Calculated properties

At the PBEsol+SOC level, Y2SeH4 (R-3m) shows an electron band mass of 0.51 mₑ.

According to r2SCAN, monoclinic AlAs6GaIn4 (Cm, #8) has a mean atomic volume of 26.5 A^3/atom.

At the HSE06 level, tetragonal Te4V5 (I4/m, #87) (pressure: 3 GPa) (remark: doubtful) shows a highest spin moment of any atom of 2.520 μ_B.

At the PBEsol level, H4MnO2Cl2 (C2/m) (remark: not the ground state) shows a highest spin moment of any atom of 4.456 μ_B.

According to r²SCAN+SOC, NbMoPtAl5 (Pmm2) has an electronic density of states near the Fermi level (within about 0.2 eV) of 0.411 states/eV per atom.

According to HSE06+D3(BJ), monoclinic C13H10N4Se5 (C2, #5) has a theoretical band gap of 1.35 eV.

According to rSCAN, orthorhombic Ag2SSe2Si (Cmc21, #36) (remark: doubtful: it includes the strain energy of another functional's geometry) has an E_f of -0.36 eV per atom.

According to rev-vdW-DF2, triclinic C4F2InSe2 (P-1, #2) has a theoretical band gap of 0.00 eV.

At the r²SCAN+D3(BJ) level, tetragonal NTeU (P4/nmm, #129) shows a theoretical band gap of 0.00 eV.

According to r2SCAN, tetragonal Al2GaLuO6 (P4/mmm, #123) has a mass density of 6.805 g/cm3, an average nearest-neighbour interatomic distance of 1.968 angstrom, a cell length a of 5.133 angstrom, a c-axis length of 3.655 angstrom and an avg. NN distance at the Ga site (12 neighbors) of 2.576 angstrom.

According to MACE-MPA-0 (machine-learned potential), monoclinic Cr3Pt7 (C2/m, #12) has a Hill-averaged shear modulus GH of 98.85 GPa, a Young's modulus E in the Hill approximation of 257.6 GPa, a VRH Poisson's ratio of 0.303, a longitudinal sound velocity vl (polycrystalline) of 4.554 km/s, a polycrystalline shear wave velocity of 2.421 km/s and an elastic Debye temperature θD of 326.7 K.

At the r2SCAN level, tetragonal AgCo2Ru2 (I4mm, #107) (constrained to the Ru2Co2Cu lattice) (remark: doubtful) shows a Hill-averaged shear modulus GH of 114.9 GPa, a Young's modulus E in the Hill approximation of 305.2 GPa, an elastic stiffness c11 of 455.0 GPa, an elastic stiffness c12 of 166.2 GPa, an elastic stiffness c13 of 265.3 GPa and an elastic stiffness c33 of 360.0 GPa.

At the PBEsol level, tetragonal Cu3Nb5 (P4/mmm, #123) shows an electronic density of states near the Fermi level (within about 0.2 eV) of 0.863 states/eV per atom.

According to EAM (force field), Co4AgTi5 (P4/mmm) (remark: doubtful: it relaxed to a cell whose proportions differ from the given one's by over 8%) has a lowest zone-center optical phonon frequency (negative if imaginary) of 63.60 cm⁻¹.

According to SevenNet-l3i5 (machine-learned potential), tetragonal Cl5Cs2In (P4/mmm, #123) (remark: without LO-TO splitting) has a highest phonon wavenumber at q = 0 (without LO–TO splitting) of 251 cm⁻¹.

At the HSE06 level, ScAsO4 (P21/c) shows a theoretical band gap of 3.80 eV.

According to PBEsol+SOC, TaMoCo4 (P-3m1) has a net spin moment of 0.48 μ_B/atom.

At the MS0 level, triclinic N4S3SeSr10 (P1, #1) (ε_biax = -1% in the (010) plane) shows a theoretical band gap of 1.24 eV.

According to r2SCAN, rhombohedral C4MoNb3 (R-3m, #166) has an E_f of -0.50 eV per atom.

According to HSE06, CsLaSeTe (R3m) has an E_f of -1.86 eV per atom.

According to optPBE-vdW, BrI (Cmcm) (-3% biaxial strain in the (001) plane) (remark: doubtful: it relaxed to a cell whose proportions differ from the given one's by over 8%) has a hole eff. mass (directional harmonic avg.) of 2.946 mₑ, an E_strain of 3.256 meV/atom and an average in-plane stress (tensile positive) of -0.378 GPa.

According to PBEsol, tetragonal Fe3Pd3Pt2 (P-4m2, #115) has a net spin moment of 1.34 μ_B/atom.

According to r2SCAN, tetragonal AlCr4Ga (P4/nmm, #129) (remark: doubtful: the cells may be in different spin or electronic states, so their differences needn't come from the stated change) has an electronic density of states near the Fermi level (within about 0.4 eV) of 0.714 states/eV per atom, a Hill-averaged shear modulus GH of 113.9 GPa, a Young's modulus E in the Hill approximation of 288.2 GPa, an elastic stiffness c11 of 370.9 GPa, an elastic stiffness c12 of 130.9 GPa and an elastic stiffness c13 of 137.0 GPa.

At the r2SCAN level, rhombohedral AlRhSr2 (R3m, #160) shows an electronic density of states near the Fermi level (within about 0.2 eV) of 0.641 states/eV per atom, an average Fermi velocity of 4.200 10⁵ m/s, a Hill-averaged shear modulus GH of 8.89 GPa, a Young's modulus E in the Hill approximation of 24.10 GPa, an elastic stiffness c11 of 60.66 GPa and an elastic stiffness c12 of 36.94 GPa.